Ca3Al2O6 in I4/mmm, Li on the Ca site, reduced coordinates (0, 0, 0.18), position 4e | r2SCAN with HSE06 band edges (remark: further charges may be stable) | (-/0) charge transition level above the VBM: 0.60 eV | (-/0) charge transition level below the CBM: 3.61 eV
Sc3In2Ga in P4/mmm, (100) facet, terminated by a half-occupied layer of In2Ga over 3 Sc | r²SCAN | electron work function: 3.9 eV